First-principles data

r2SCAN+rVV10 run on wurtzite-structure GaN with 41.7% of its cation sites occupied by Sc, (0001) film, +3% epitaxial strain, one Ga28Sc20N48 SQS supercell finished: calculated density = 4.822 g/cm³, effective polar phonon frequency for E ⊥ c = 509 cm-1, effective polar phonon frequency parallel to c = 387 cm-1
rev-vdW-DF2 run on solid-state SnCl2, chain structure, space group Pnma, 4 formula units per primitive cell finished: crystal density = 4.021 g/cm³, shortest unit-cell edge = 4.382 Å, second-largest lattice constant = 7.736 Å, lattice constant along the longest cell axis = 9.241 Å
r2SCAN+rVV10 run on wurtzite-structure AlN containing 16.7 at.% magnesium and 16.7 at.% hafnium relative to total cations, (0001) film, +3% epitaxial strain, one Al32Mg8Hf8N48 SQS supercell finished: calculated density = 4.689 g/cm³, effective polar phonon frequency for E ⊥ c = 578 cm-1, effective polar phonon frequency parallel to c = 445 cm-1
r2SCAN+rVV10 run on Hf0.25Zr0.75O2:Ge (Pca2₁, Ge on 3.12% of cation sites), relaxed lattice parameters and positions (zero stress), one Zr24Hf7GeO64 SQS, no configurational averaging finished: calculated density = 6.990 g/cm³, effective phonon frequency of the polar modes = 304 cm-1
r2SCAN+rVV10 run on t-phase Hf0.5Zr0.5O2 (space group P42/nmc) with 12.5 cation% Ce, on a (001) polar-phase template at 0% epitaxial strain, in its own energetically favored orientation, one Hf14Zr14Ce4O64 quasirandom configuration finished: calculated density = 8.088 g/cm³, effective phonon frequency of the polar modes = 164 cm-1
r2SCAN+rVV10 run on tetragonal (P42/nmc) HfO2 doped with W on 6.25% of the cation sites and charge-compensating vacancies on 3.12% of the cation sites, relaxed lattice parameters and positions (zero stress), one Hf29W2O64 SQS, no configurational averaging (remark: the tetragonal cell is distorted, and is tetragonal only on average) finished: calculated density = 10.217 g/cm³
PBEsol run on AuAl (P21/m), random distribution of Au on the Al sublattice, concentration 12% on the aluminum sublattice, 6.0 per 100 sites overall (remark: the perfect host distorts too; a cell changed shape, which a film might not allow) finished: theoretical density = 11.9 g/cm³, volume change relative to the perfect crystal with the same number of lattice sites (uncertainty at least 0.5 percentage points) = 0.8 %
r2SCAN+rVV10 run on monoclinic (P21/c) Hf0.5Zr0.5O2 with Gd on 3.12% of cation sites and F on 1.56% of anion sites, relaxed lattice parameters and positions (zero stress), one Zr16Hf15GdO63F SQS, no configurational averaging finished: calculated density = 7.914 g/cm³, effective phonon frequency of the polar modes = 345 cm-1
PBEsol run on TiN (Fm-3m), randomly placed Cl atoms on N sites, 5.8 per 100 lattice sites, or 12% of the N sites finished: theoretical density = 5.34 g/cm³, volume change relative to the perfect crystal with the same number of lattice sites (uncertainty at least 0.5 percentage points) = 7.2 %
r2SCAN+rVV10 run on ZrO2:Mg,Ta (3.12 and 6.25 cat%, respectively) in the monoclinic P21/c phase, relaxed lattice parameters and positions (zero stress), one Zr29Ta2MgO64 SQS, no configurational averaging finished: calculated density = 6.059 g/cm³, effective phonon frequency of the polar modes = 345 cm-1
r2SCAN+rVV10 run on monoclinic (P21/c) ZrO2 with Y on 12.5% of the cation sites and W on 6.25% of the cation sites, stress-free, one quasi-random Zr26Y4W2O64 cell finished: calculated density = 6.051 g/cm³, effective phonon frequency of the polar modes = 335 cm-1
PBEsol run on Ti (titanium) (P63/mmc), random distribution of Al on the Ti sublattice, 3.1 defects per 100 lattice sites finished: theoretical density = 4.70 g/cm³, volume change relative to the perfect crystal with the same number of lattice sites (uncertainty at least 0.5 percentage points) = -0.4 %
PBEsol run on RuAl (ruthenium aluminide) (Pm-3m), random distribution of Mo on the Al sublattice, concentration 6% on the aluminum sublattice, 2.8 per 100 sites overall finished: theoretical density = 8.25 g/cm³, volume change relative to the perfect crystal with the same number of lattice sites (uncertainty at least 0.5 percentage points) = 0.6 %
rev-vdW-DF2 run on solid Pd(C10H5F7NO)2 (C10H5F7NO has SMILES [O-]C(=Cc1ccccn1)C(F)(F)C(F)(F)C(F)(F)F), molecular crystal in the P21/c structure, primitive cell of 2 formula units finished: crystal density = 2.120 g/cm³, lattice parameter along the unique axis = 5.793 Å
r2SCAN+rVV10 run on polar orthorhombic (Pca21) Hf0.5Zr0.5O2, (001) film at -2% biaxial strain, one quasi-random Hf16Zr16O64 cell finished: calculated density = 8.499 g/cm³, effective phonon frequency of the polar modes = 329 cm-1
RPBE on rescaled r2SCAN cells run on amorphous TiB2, without spin (remark: not checked against measurements; a learned potential made the glass) finished: ρm = 4.07 g/cm³
PBEsol run on Ru (ruthenium metal) (P63/mmc), randomly distributed O interstitials, 3.1 defects per 100 lattice sites finished: theoretical density = 12.4 g/cm³, volume change relative to the perfect crystal with the same number of lattice sites (uncertainty at least 0.5 percentage points) = 2.4 %
r2SCAN+rVV10 run on wurtzite Al0.75Sc0.25N with Si on 6.25% of the cation sites and compensating vacancies on 2.08% of the cation sites, (0001) film at +2% biaxial strain, one quasi-random Al32Sc12Si3N48 cell finished: calculated density = 3.288 g/cm³, effective polar phonon frequency for E ⊥ c = 594 cm-1, effective polar phonon frequency parallel to c = 476 cm-1
r2SCAN+rVV10 run on La–Al co-doped polar o-phase HfO2 (Pca2_1) with La on 6.25% and Al on 6.25% of cation sites, compensated by vacancies on 3.12% of O sites, relaxed lattice parameters and positions (zero stress), one Hf28La2Al2O62 SQS, no configurational averaging (remark: the polar phase is strongly distorted) finished: calculated density = 9.762 g/cm³, effective phonon frequency of the polar modes = 275 cm-1
rev-vdW-DF2 run on solid Zr2(C8H14NO2)2(OiPr)6 (C8H14NO2 has SMILES COCCN=C(C)C=C(C)[O-]), 1 formula unit per primitive cell of the P-1 molecular crystal finished: crystal density = 1.377 g/cm³
r2SCAN+rVV10 run on m-ZrO2 (space group P21/c) with substitutional La at 6.25% and Ge at 3.12% of cation sites plus charge-compensating vacancies at 1.56% of O sites, relaxed lattice parameters and positions (zero stress), one Zr29La2GeO63 SQS, no configurational averaging finished: calculated density = 5.811 g/cm³, effective phonon frequency of the polar modes = 329 cm-1
rev-vdW-DF2 run on solid Sn(iPr-amd)2, Pbca molecular crystal, 8 f.u. per primitive cell finished: crystal density = 1.391 g/cm³, shortest unit-cell edge = 12.505 Å, second-largest lattice constant = 14.953 Å, lattice constant along the longest cell axis = 20.484 Å, lowest zone-centre optical phonon wavenumber = 22 cm-1
r2SCAN+rVV10 run on antimony-doped ZrO2, monoclinic P21/c polymorph, 12.5% cation-site substitution, 3.12% of O sites vacant as compensation, relaxed lattice parameters and positions (zero stress), one Zr28Sb4O62 SQS, no configurational averaging finished: calculated density = 5.833 g/cm³, effective phonon frequency of the polar modes = 319 cm-1
r2SCAN+rVV10 run on wurtzite Al0.75Sc0.25N with Mg on 4.17% of the cation sites and O on 4.17% of the anion sites, relaxed lattice parameters and positions (zero stress), one Al34Sc12Mg2N46O2 SQS, no configurational averaging finished: calculated density = 3.345 g/cm³, effective polar phonon frequency for E ⊥ c = 619 cm-1, effective polar phonon frequency parallel to c = 500 cm-1